Calculated properties

Task: estimate the r²SCAN+U result for Ag2 Cl6 Na1 Pu1 [R-3].
Answer: formation enthalpy -1.63 eV/atom

Q: What does r²SCAN give for Pd5Zn2In [Pbam]?
A: The average Pd Bader charge is -0.35 e, the average Zn Bader charge is 0.52 e and the average In Bader charge is 0.72 e.

Task: estimate the r²SCAN result for Hf4 Ir5 Y1 [P4/mmm].
Answer: abs. cross section per particle volume (small sphere in water, 400–700 nm) 17 μm²/μm³ and abs. cross section per particle volume (small sphere in water, 700–1350 nm) 6.5 μm²/μm³

Task: estimate the r²SCAN result for Fe1 Pt2 [Immm].
Answer: bare intraband plasma frequency ħω_p 6.10 eV, lowest of the three principal unscreened plasma energies 5.26 eV, quasi-static Q_LSPR (−ε_1/ε_2) at 633 nm 0.18, solar energy absorption of an opaque layer 34 %, luminous transmittance T_lum for a 10 nm thin film 14 % and hyperbolic bandwidth 0.00 eV

Task: estimate the r²SCAN+U+rVV10 result for Br6 Pb1 Tl1 V1 [P312].
Answer: atomic volume 34.3 A^3/atom

Task: estimate the r²SCAN+U result for Ac2 Co1 Ni1 O6 [R-3].
Answer: saturation magnetization 0.29 T

Task: estimate the r²SCAN result for Y3Co7Al2 [R-3m].
Answer: intraband plasma frequency 1.81 eV, root mean square (RMS) electron velocity on the Fermi surface 1.74 ×10⁵ m/s, λ × ρ_0 29.2 ×10⁻¹⁶ Ω m², lowest Drude plasma frequency 1.73 eV, highest plasma frequency ω_p in any direction 1.98 eV and ρλ product along the best axis 28.8 ×10⁻¹⁶ Ω m²

Q: What does r²SCAN give for Al2 Ga1 Ge1 La2 [P-6m2]?
A: The closest Al–Ge contact distance is 2.49 Å, the closest Ga–Al contact distance is 2.49 Å and the closest La–Al contact distance is 3.35 Å.